First-principles data

[transition-state theory on rev-vdW-DF2//r2SCAN+rVV10] bare TiSi2 (C54) (001), acetic acid adsorbed, 1.57 nm² surface unit cell (remark: not checked against measurements; includes a rearrangement of the surface; the slab has a lower form): Arrhenius activation energy of molecular desorption at 250 °C = 2.00 eV, log10 of the molecular desorption rate constant in s⁻¹ at 150 °C = -4.1, log10 of the molecular desorption rate constant in s⁻¹ at 250 °C = 0.5, log10 of the molecular desorption rate constant in s⁻¹ at 350 °C = 3.6, log10 of the molecular desorption rate constant in s⁻¹ at 450 °C = 5.8
[PBEsol] Y- and Ta-codoped o-ZrO2 (Pca2₁), Y at 3.12% and Ta at 3.12% of the cation sublattice, zero external stress, single Zr30YTaO64 SQS cell, concerted ferroelectric switching via tetragonal geometry (remark: the same calculation in r2SCAN+rVV10 missed its lab check; real films switch at far lower fields): intrinsic Ec from the steepest slope of the path (forward) = 10.7 MV/cm, intrinsic Ec from the steepest slope of the path (backward) = 10.4 MV/cm
[scalar-relativistic CCSD(T)] isolated system of one neutral strontium atom and one neutral lanthanum atom, lowest-lying state found, measured from the free-atom dissociation limit (remark: not checked against measurements; less sure, as one determinant describes the pair poorly): interatomic potential energy U(r) at r = 0.5 Å = 3005.8 eV, interatomic potential energy U(r) at r = 2.4 Å = 2.157 eV, interatomic potential energy U(r) at r = 2.6 Å = 1.208 eV, interatomic potential energy U(r) at r = 2.8 Å = 0.683 eV, interatomic potential energy U(r) at r = 3 Å = 0.334 eV
[r2SCAN+rVV10] Li-substituted wurtzite ZnO, 8.33% on cation sites, with 4.17% of O sites vacant to compensate, zero stress, one Zn44Li4O46 special quasirandom structure (SQS) (remark: this method missed its lab check): in-plane optical dielectric constant (perpendicular to c) = 4.20, high-frequency dielectric constant parallel to the c axis = 4.37
[scalar-relativistic CCSD(T)] isolated system of one neutral fluorine atom and one neutral thallium atom, lowest-lying state found, measured from the free-atom dissociation limit (remark: not checked against measurements; lacks spin-orbit coupling, which matters here): interatomic potential energy U(r) at r = 1.5 Å = 2.744 eV, interatomic potential energy U(r) at r = 1.6 Å = -0.790 eV, interatomic potential energy U(r) at r = 1.8 Å = -4.162 eV
[r2SCAN+rVV10] hydrogen-terminated Si(001)-2×1 surface, reaction PH3(g) + H* → PH2* + H2(g) (exchange with a surface group; the two bonds swap partners) at a surface Ge atom next to Si, surface cell area 2.36 nm² (remark: not checked against measurements): E_ads of the unreacted molecule (negative = bound) = -0.20 eV, reaction energy from separated reactants to separated products = -0.30 eV, reaction energy from separated reactants to adsorbed products, before desorption = -0.33 eV, desorption energy of the gas-phase product = 0.02 eV
[HSE06 on r2SCAN geometries] 3.0×10²¹ cm⁻³ Te-doped SiC (polytype 4H, P63mc, C-site dopant fraction 6.25%), ordered array of neutral impurities on hexagonal (h) sites, 4 nearest-neighbor Si, pure host's r2SCAN lattice, local symmetry 3m, spin-orbit coupling neglected (remark: not checked against measurements; another form is close in energy, and other methods may prefer it; the valence band edge is ill-defined): doping-induced shift of the lowest sublevel of the split valence band edge = -0.456 eV, weight of the lowest split VBM level in the spectral function = 58 %, energy shift upon doping of the second-lowest component of the split valence band maximum = 1.156 eV, weight of the second-lowest split VBM level in the spectral function = 34 %
[scalar-relativistic CCSD(T)] an isolated pair of neutral Mg and W atoms, lowest electronic state found, head-on collision, by centre-of-mass energy (remark: not checked against measurements; lacks spin-orbit coupling, which matters here): apsis of the collision at 1 eV = 2.127 Å, apsis of the collision at 3 eV = 1.937 Å, apsis of the collision at 10 eV = 1.627 Å, apsis of the collision at 30 eV = 1.313 Å, apsis of the collision at 100 eV = 1.020 Å
[PBEsol] W (tungsten) (space group Im-3m, no. 229), W-site Al impurity at the mixed dislocation (b = 1/2⟨111⟩, character angle 71°), dislocation with b = 1/2⟨111⟩ lying along ⟨111⟩ in the (110) slip plane, defect–image distance 8.2 Å along the line: Al nearest-neighbour distance at the dislocation core = 2.49 Å, Löwdin atomic charge of Al at the dislocation core = -0.57 e, distance of the lowest-energy site from the dislocation core centre = 1.3 Å, excess Voronoi cell volume at its preferred segregation site in the solute-free core = -3.1 %
[RPBE//rev-vdW-DF2] H2O adsorbed on O-precovered (20.5 nm⁻²) Al-terminated RuAl(100), 1.07 nm² surface supercell (remark: the same calculation in rev-vdW-DF2 missed its lab check on clean surfaces; the surface itself rearranges; the layer has a lower arrangement that the search missed; may include a further rebuilding of the surface): adsorbate binding energy (negative = attractive) = -0.68 eV, coverage-induced change in adsorption energy from the clean surface (positive if weaker) = -0.39 eV
[LAK on r2SCAN geometries] InGaZnO4 with an amorphous structure, Zn atom (bonded to 5 O; 3.44 Å from the defect) at interstitial H (charge +1; as a hydroxyl; nearest metals Ga at 2.3 Å, Ga at 2.4 Å, Zn at 2.6 Å, Zn at 2.6 Å and Ga at 2.9 Å) (remark: such values missed their lab check; a learned potential made the glass): ⁶⁷Zn quadrupolar coupling constant C_Q = -12.6 MHz
[rev-vdW-DF2] clean GaN(10-10) surface with an adsorbed Ni_6 cluster, no reaction with the surface (remark: the same calculation in r2SCAN+rVV10 missed its lab check; the flat form isn't level): energy of the heaped or upright form less the flat-lying form = 0.17 eV
[LAK on r2SCAN geometries] amorphous InGaZnO_x (In/Ga/Zn molar ratio 1/3/2), In atom (neighbours O at 2.07, 2.12, 2.14, 2.19 and 2.33 Å; nearest metal Ga at 3.00 Å; 2.27 Å from the defect) at an O vacancy (charge +1; the missing O was bonded to 2 In and 2 Zn; nearest metals In at 1.9 Å, In at 2.3 Å, Zn at 2.3 Å, Zn at 2.4 Å and Zn at 3.4 Å) (remark: not checked against measurements; a learned potential made the glass; the isotropic part lacks core polarization; this form is never the stable one in HSE06): ¹¹⁵In isotropic hyperfine coupling constant = 204 MHz, principal hyperfine parameter Aii of ¹¹⁵In (smallest in magnitude) = 203 MHz, intermediate-magnitude principal value of the ¹¹⁵In hyperfine tensor = 204 MHz, ¹¹⁵In hyperfine coupling tensor principal component (largest in magnitude) = 206 MHz
[transition-state theory on optB88-vdW//r2SCAN+rVV10 (no better than guessing on published processes)] bare TiN(100) versus amorphous SiO2 with 4.1 OH per nm², initial uptake of Hf(NO3)4 with no inhibitor, precursor at 10 Pa (remark: r2SCAN+rVV10 missed its lab check on sticking probabilities; first steps on ideal surfaces, not a film's selectivity; one patch of a glass that a learned potential made; the limits are for a further step that takes 1 s or no time; the slab has a lower form; this approach missed its lab check on selectivity; uptake on TiN(100) may be too high): lower-bound log₁₀ uptake-rate ratio, TiN(100)/SiO2, at 150 °C = 0.0, upper limit of log10 of the uptake rate on TiN(100) over that on SiO2 at 150 °C = 1.5
[ωB97M-V//r2SCAN+rVV10] acetone adsorbed on amorphous SiO2 with 4.1 OH per nm², coverage 0.69 per nm², reacted: its O on 1 Si, 1 of its C on 1 O, inserted into a surface bond, and in the surface 1 Si-O bond opened (remark: the same calculation in r2SCAN+rVV10 missed its lab check; one small patch, and a learned potential made the glass; the surface is metastable, as it has a lower form; other products may be lower): ΔE_ads, reactive, from the gas phase (exothermic < 0) = -1.32 eV
[transition-state theory on rev-vdW-DF2//r2SCAN+rVV10] (0001) surface of ruthenium with all fcc hollow sites occupied by hydrogen atoms, (cyclopentadienyl)tris(dimethylamido)hafnium adsorbed, 1.01 nm² surface unit cell (remark: not checked against measurements; a lower, reacted state exists; another reaction may be faster): Arrhenius activation energy of molecular desorption at 250 °C = 0.76 eV, log10 of the molecular desorption rate constant in s⁻¹ at 150 °C = 10.1, log10 of the molecular desorption rate constant in s⁻¹ at 250 °C = 11.8, log10 of the molecular desorption rate constant in s⁻¹ at 350 °C = 13.0